First-principles data

crystal & symmetry & system & method & remark & result \\
\hline
Ru5Rh intermetallic & Pmm2 & Ag-for-Rh substitution, 12.5% Ag-doped & r2SCAN meta-GGA & - & near-Fermi-level density of states (DOS, window half-width ≈ 0.4 eV) 0.866 states/eV per atom \\
Pb2Si4C5Ge & Cm & - & DFT (PBEsol) & doubtful: the cells may differ in a second way, such as a distortion that only some of them made, so their differences needn't come from the stated change & near-Fermi-level density of states (DOS, window half-width ≈ 0.4 eV) 0.219 states/eV per atom \\
La2Ni4Si3Ge & Amm2 & - & DFT (PBEsol) & - & near-Fermi-level density of states (DOS, window half-width ≈ 0.4 eV) 0.723 states/eV per atom; mixing energy relative to LaNi2Ge2 and LaNi2Si2 in the I4/mmm structure -2.027 meV per atom \\
Hf5VC2N4 & Cm & Ta-for-Hf substitution (site 3 of 5), sublattice concentration 1/15 & r2SCAN meta-GGA & - & near-Fermi-level density of states (DOS, window half-width ≈ 0.4 eV) 0.238 states/eV per atom; spin polarization near the Fermi level -3.48 %; net spin magnetisation per cell 3.416 μB; maximum local spin moment 1.520 μB \\
Ti3Nb2CN4 & Cm & - & AM05 & - & near-Fermi-level density of states (DOS, window half-width ≈ 0.4 eV) 0.398 states/eV per atom \\
ordered Ta0.5Nb0.5N & P-6m2 & - & DFT-LDA & - & near-Fermi-level density of states (DOS, window half-width ≈ 0.4 eV) 0.097 states/eV per atom \\
tin platinum selenide SnPt2Se6 & P-3m1 & - & DFT (PBEsol) & - & near-Fermi-level density of states (DOS, window half-width ≈ 0.4 eV) 0.161 states/eV per atom \\
ordered Ta0.25Nb0.75O2 & C2/m & - & DFT (PBEsol) & - & near-Fermi-level density of states (DOS, window half-width ≈ 0.4 eV) 0.472 states/eV per atom \\